Calculated properties

compound, symmetry, system, method, remark, result
Pt5Ni3Ge7Si, Pm, "As substituting for Ge (site 7 of 7), 1 in 21", DFT (r2SCAN), -, N(E) within ~0.4 eV of EF 0.311 states/eV per atom
Pd4Ni4Sn3Ge, Cm, -, hybrid DFT (HSE06), doubtful: it relaxed to a cell whose proportions differ from the given one's by over 8%, N(E) within ~0.4 eV of EF 0.218 states/eV per atom; formation energy referenced to the P21/m phases of PdNiSn and PdNiGe 17.71 meV per atom
tetragonal Mg2CuAl, P4mm, "calcium-for-magnesium substitution (Ca_Mg) (next to 1 Al, 4 Cu and 8 Mg), 1 of 16 replaced", rMS-RPBEl, -, N(E) within ~0.4 eV of EF 0.345 states/eV per atom
trigonal Ga3AlN2As2, P3m1, "silicon-for-arsenic substitution (Si_As) (next to 1 Al and 3 Ga), 1 of 8 replaced", PBEsol+D3(BJ), -, N(E) within ~0.4 eV of EF 0.151 states/eV per atom
rutile VO2, P42/mnm, "Ru substituting for V, 12.5% Ru", DFT (r2SCAN), doubtful, N(E) within ~0.4 eV of EF 0.390 states/eV per atom; electron spin polarization in an energy window around EF 97.98 %; net spin magnetic moment per cell 5 μ_B; maximum local spin moment 0.979 μ_B
TiIr2RhAl4, R-3m, "Ge substituting for Al (8-fold site), 1 in 16", DFT (PBEsol), not the ground state, N(E) within ~0.4 eV of EF 0.551 states/eV per atom; net spin magnetic moment per cell 0.000 μ_B; maximum local spin moment 0.000 μ_B
CaPdRuGe2, I-4m2, "neutral Ca vacancy, 25-atom cell", r2SCAN+SOC, -, N(E) within ~0.4 eV of EF 0.402 states/eV per atom
orthorhombic Hf5IrNi2, Fmmm, "neutral nickel-on-hafnium antisite (Ni_Hf) (15-fold site), 32-atom supercell", hybrid DFT (HSE06), -, N(E) within ~0.4 eV of EF 0.650 states/eV per atom
Mg5Ag6Al, C2/m, "neutral Mg-on-Ag antisite (next to 6 Ag, 2 Al and 6 Mg), 24-atom cell", WC, -, N(E) within ~0.4 eV of EF 0.278 states/eV per atom
tetragonal ScPt2Ag, I4/mmm, "cadmium-for-silver substitution (Cd_Ag), 1 of 8 replaced", DFT (r2SCAN), -, N(E) within ~0.4 eV of EF 0.330 states/eV per atom
tetragonal Cu2ZnAsS4, I-42m, "tellurium-for-sulfur substitution (Te_S), 1 of 16 replaced", DFT-LDA, -, N(E) within ~0.4 eV of EF 0.380 states/eV per atom
Mn4Ir2Co4NiPdGa4, I-42m, -, DFT (r2SCAN), -, N(E) within ~0.4 eV of EF 0.424 states/eV per atom; electron spin polarization in an energy window around EF 19.03 %; maximum local spin moment 3.501 μ_B; formation energy referenced to the P-4m2 phases of Mn2IrCo2NiGa2 and Mn2IrCo2PdGa2 -0.101 meV per atom
Ag7Cu, Cmmm, "neutral Cu vacancy, 32-atom cell", HSE12s, -, N(E) within ~0.4 eV of EF 0.220 states/eV per atom
SrIrRh2Ga4, R-3m, -, DFT (r2SCAN), -, N(E) within ~0.4 eV of EF 0.376 states/eV per atom
Ca2Au3Zn6, P31m, "neutral Au vacancy, 33-atom cell", DFT (PBEsol), -, N(E) within ~0.4 eV of EF 0.421 states/eV per atom
rhombohedral Ti7C3N4, R-3m, -, r2SCAN+rVV10, -, N(E) within ~0.4 eV of EF 0.316 states/eV per atom
orthorhombic MoPtNi2, Pnma, -, r2SCAN+SOC, -, N(E) within ~0.4 eV of EF 0.750 states/eV per atom
monoclinic V2TaNb2C5, C2/m, -, TASK, -, N(E) within ~0.4 eV of EF 0.370 states/eV per atom
Sc6Ag5Bi, C2/m, -, BEEF-vdW, -, N(E) within ~0.4 eV of EF 1.093 states/eV per atom
HfNb2N3, P-6m2, "C substituting for N (site 1 of 3), 1 in 24", optPBE-vdW, -, N(E) within ~0.4 eV of EF 0.293 states/eV per atom
cubic RhPtGe, F-43m, "cobalt-for-rhodium substitution (Co_Rh), 1 of 8 replaced", r2SCAN-L, -, N(E) within ~0.4 eV of EF 0.404 states/eV per atom
tetragonal RuO2, P4_2/mnm, -, DFT-LDA, -, N(E) within ~0.4 eV of EF 0.696 states/eV per atom
L12 TiPt3, Pm-3m, -, HSE03, -, N(E) within ~0.4 eV of EF 0.436 states/eV per atom
monoclinic V3SnO8, P2, "bismuth-for-vanadium substitution (Bi_V) (site 2 of 3), 1 of 6 replaced", DFT (r2SCAN), -, N(E) within ~0.4 eV of EF 0.175 states/eV per atom; electron spin polarization in an energy window around EF 88.21 %; net spin magnetic moment per cell 4 μ_B; maximum local spin moment 1.438 μ_B
tetragonal Ca2Ir2GeSi, P4mm, -, TM, -, N(E) within ~0.4 eV of EF 0.475 states/eV per atom
tetragonal LuCrO4, I4_1/amd, "neutral oxygen monovacancy (V_O), 36-atom supercell", hybrid DFT (HSE06), -, N(E) within ~0.4 eV of EF 0.018 states/eV per atom; net spin magnetic moment per cell 8 μ_B; maximum local spin moment 2.144 μ_B
cubic MgScCu2, Fm-3m, "tin-for-magnesium substitution (Sn_Mg), 1 of 8 replaced", WC, -, N(E) within ~0.4 eV of EF 0.578 states/eV per atom
MoFeRh14, P4/mmm, "Ag substituting for Rh (site 2 of 5), 1 in 28", BEEF-vdW, -, N(E) within ~0.4 eV of EF 1.173 states/eV per atom; electron spin polarization in an energy window around EF 2.46 %; net spin magnetic moment per cell 6.652 μ_B; maximum local spin moment 2.993 μ_B
PtV2Te6, -, "neutral platinum-on-vanadium antisite (Pt_V) in a sheet, 27-atom supercell", hybrid DFT (HSE06), -, N(E) within ~0.4 eV of EF 0.167 states/eV per atom; electron spin polarization in an energy window around EF -7.48 %; maximum local spin moment 1.950 μ_B
orthorhombic Sc3CP, Cmcm, -, hybrid DFT (HSE06), "doubtful: the average over energy may be far from the value at the Fermi level itself, and can even change the other way", N(E) within ~0.4 eV of EF 0.504 states/eV per atom
orthorhombic CaVO3, Pnma, "scandium-for-calcium substitution (Sc_Ca), 1 of 8 replaced", DFT (PBEsol), -, N(E) within ~0.4 eV of EF 0.420 states/eV per atom; electron spin polarization in an energy window around EF -2.10 %; maximum local spin moment 0.426 μ_B
Ta2AlC MAX phase, -, -, MN15-L, -, N(E) within ~0.4 eV of EF 0.292 states/eV per atom